complex of Rh(CH2CHCH2)2I with Al(CH2CHCH2)I2 formed when Rh(CH2CHCH2)3 and AlI3 exchange ligands in the gas phase, multiplicity: singlet; PW6B95-D3(BJ)//ωB97X-D3(BJ) (remark: not checked against measurements); relative enthalpy ΔH at 298 K (isolated reactants taken as zero): -115.8 kJ mol⁻¹
reactant complex of the gas-phase reaction Mo(MeCp)(CO)2(NO) + C6H5OH → Mo(OC6H5)(CO)2(NO) + MeCpH, singlet; second reactant: a molecular model of a phenolic hydroxyl; surface modeled: an oxidised carbon mask, or a resist; MeCpH: 1-methylcyclopentadiene; PW6B95-D3(BJ)//ωB97X-D3(BJ) (remark: not checked against measurements); relative enthalpy ΔH at 298 K (isolated reactants taken as zero): -34.9 kJ mol⁻¹
an intermediate of the gas-phase ligand exchange Al(CH3)2Cl + Zn(C2H5)2 → Al(C2H5)(CH3)2 + Zn(C2H5)Cl, singlet, with both the old and the new bonds; PBE0-D3(BJ)//ωB97X-D3(BJ) (remark: not checked against measurements); relative enthalpy ΔH at 298 K (isolated reactants taken as zero): -69.6 kJ mol⁻¹
the reactant complex of the gas-phase reaction HfCl4 + SiH3OH → Hf(OSiH3)Cl3 + HCl, singlet; second reactant: a molecular model of a lone silanol, in its smallest model; surface modeled: silica; PBE0-D3(BJ)//ωB97X-D3(BJ) (remark: not checked against measurements); relative enthalpy ΔH at 298 K (isolated reactants taken as zero): -63.4 kJ mol⁻¹
an intermediate of the gas-phase ligand exchange AlF3 + Al(CH3)3 → Al(CH3)F2 + Al(CH3)2F, singlet, with both the old and the new bonds; ωB97M-V//ωB97X-D3(BJ) (remark: not checked against measurements); relative enthalpy ΔH at 298 K (isolated reactants taken as zero): -163.2 kJ mol⁻¹
reactant complex of the gas-phase reaction Hf(CH3O)(MeCp)2(CH3) + Si(OH)(NH2)3 → Hf(OSi(NH2)3)(CH3O)(MeCp)(CH3) + MeCpH, singlet; second reactant: a molecular model of a silanol on nitride; surface modeled: silicon nitride; MeCpH: 1-methylcyclopentadiene; PBE0-D3(BJ)//ωB97X-D3(BJ) (remark: not checked against measurements); relative enthalpy ΔH at 298 K (isolated reactants taken as zero): -36.8 kJ mol⁻¹
the reactant complex of the gas-phase protolysis PtCl2(CO)2 + N2H4 → Pt(NH2NH)Cl(CO)2 + HCl, singlet; ωB97M-V//ωB97X-D3(BJ) (remark: not checked against measurements); relative enthalpy ΔH at 298 K (isolated reactants taken as zero): -28.3 kJ mol⁻¹
product complex (PC) for Ir(CH2CHCH2)(CO)3 + CH3OH → Ir(CH3O)(CO)3 + CH3CHCH2 (protolysis, gas phase), multiplicity: singlet; PBE0-D3(BJ)//ωB97X-D3(BJ) (remark: not checked against measurements); relative enthalpy ΔH at 298 K (isolated reactants taken as zero): -8.7 kJ mol⁻¹
reactant complex for gas-phase oxidative addition of H2O to PtCl2(CO) to give PtH(OH)Cl2(CO), multiplicity: singlet; r2SCAN-D4//ωB97X-D3(BJ) (remark: not checked against measurements); relative enthalpy ΔH at 298 K (isolated reactants taken as zero): -131.2 kJ mol⁻¹
an intermediate of the gas-phase oxidative addition Ru(dmbd)(CO)2 + HCl → RuH(dmbd)Cl(CO)2, singlet, with both the old and the new bonds; dmbd: 2,3-dimethylbutadiene; PW6B95-D3(BJ)//ωB97X-D3(BJ) (remark: not checked against measurements); relative enthalpy ΔH at 298 K (isolated reactants taken as zero): -30.6 kJ mol⁻¹
association complex formed by MoO2F2 and AlI3 in the gas phase before they exchange ligands to yield MoO2FI and AlFI2, multiplicity: singlet; PBE0-D3(BJ)//ωB97X-D3(BJ) (remark: not checked against measurements); relative enthalpy ΔH at 298 K (isolated reactants taken as zero): -96.5 kJ mol⁻¹
encounter complex in the gas-phase protolytic reaction of WO2Cl2 with N2H4 yielding WO2(NH2NH)Cl and HCl, multiplicity: singlet; PW6B95-D3(BJ)//ωB97X-D3(BJ) (remark: not checked against measurements); relative enthalpy ΔH at 298 K (isolated reactants taken as zero): -92.8 kJ mol⁻¹
product complex of the gas-phase protolysis Ir(EtCp)(chd) + HI → Ir(chd)I + EtCpH, singlet; EtCpH: 1-ethylcyclopentadiene, chd: 1,3-cyclohexadiene; PBE0-D3(BJ)//ωB97X-D3(BJ) (remark: not checked against measurements); relative enthalpy ΔH at 298 K (isolated reactants taken as zero): -66.7 kJ mol⁻¹
reactant complex of the gas-phase ligand exchange Pt(MeCp)(CH3)3 + AlH3 → PtH(MeCp)(CH3)2 + AlH2(CH3), multiplicity: singlet; r2SCAN-D4//ωB97X-D3(BJ) (remark: not checked against measurements); relative enthalpy ΔH at 298 K (isolated reactants taken as zero): -91.3 kJ mol⁻¹
product complex of the gas-phase ligand exchange Ti(CH3)2Cp2 + AlH3 → TiH(CH3)Cp2 + AlH2(CH3), multiplicity: singlet; r2SCAN-D4//ωB97X-D3(BJ) (remark: not checked against measurements); relative enthalpy ΔH at 298 K (isolated reactants taken as zero): -125.8 kJ mol⁻¹
the reactant complex of the gas-phase insertion TaCl5 + SiCl2 → Ta(SiCl3)Cl4, singlet; PBE0-D3(BJ)//ωB97X-D3(BJ) (remark: not checked against measurements); relative enthalpy ΔH at 298 K (isolated reactants taken as zero): -56.1 kJ mol⁻¹
oxidative-addition intermediate for RuCl2(CO)2(g) + H2(g) → RuH2Cl2(CO)2(g), singlet, with both the reactant and the product bonds; PBE0-D3(BJ)//ωB97X-D3(BJ) (remark: not checked against measurements); relative enthalpy ΔH at 298 K (isolated reactants taken as zero): -28.3 kJ mol⁻¹
intermediate local minimum on the gas-phase silylation path from Ir(CH2CHCH2)(CO)3 + Si2H6 to Ir(SiH3)(CO)3 + SiH3CH2CHCH2, singlet, Ir–C not yet broken, Ir–Si already formed, no other reacting bond present; PBE0-D3(BJ)//ωB97X-D3(BJ) (remark: not checked against measurements); relative enthalpy ΔH at 298 K (isolated reactants taken as zero): -73.6 kJ mol⁻¹
oxidative-addition intermediate for RhH(CO)3(g) + H2(g) → RhH3(CO)3(g), singlet, with both the reactant and the product bonds; ωB97M-V//ωB97X-D3(BJ) (remark: not checked against measurements); relative enthalpy ΔH at 298 K (isolated reactants taken as zero): -3.1 kJ mol⁻¹
reaction intermediate (WO2Cl2 + BH3 → WH(O)(BH2O)Cl2, addition, gas phase), singlet, with both the reactant and the product bonds; ωB97M-V//ωB97X-D3(BJ) (remark: not checked against measurements); relative enthalpy ΔH at 298 K (isolated reactants taken as zero): -89.0 kJ mol⁻¹
reactant complex of the gas-phase reaction HfCpCl3 + Si(OCH3)(OSiH3)3 → Hf(OSi(OSiH3)3)CpCl2 + CH3Cl, singlet; second reactant: a molecular model of a methoxy group; surface modeled: silica; r2SCAN-D4//ωB97X-D3(BJ) (remark: not checked against measurements); relative enthalpy ΔH at 298 K (isolated reactants taken as zero): -52.3 kJ mol⁻¹
reactant complex of the gas-phase oxidative addition Ru(dmbd)(CO)2 + HCl → RuH(dmbd)Cl(CO)2, singlet; dmbd: 2,3-dimethylbutadiene; ωB97M-V//ωB97X-D3(BJ) (remark: not checked against measurements); relative enthalpy ΔH at 298 K (isolated reactants taken as zero): -45.2 kJ mol⁻¹
reactant complex of the gas-phase reaction Ru(tmm)(CO)2 + Si(CH3)(OSiH3)3 → Ru(Si(OSiH3)3)(CH3)(tmm)(CO)2, singlet; second reactant: a molecular model of a methyl; surface modeled: a low-k organosilicate; tmm: trimethylenemethane; r2SCAN-D4//ωB97X-D3(BJ) (remark: not checked against measurements); relative enthalpy ΔH at 298 K (isolated reactants taken as zero): -129.8 kJ mol⁻¹
the product complex of the gas-phase silylation MoO2F2 + SiHCl3 → MoO2(SiCl3)F + HF, singlet; ωB97M-V//ωB97X-D3(BJ) (remark: not checked against measurements); relative enthalpy ΔH at 298 K (isolated reactants taken as zero): 85.3 kJ mol⁻¹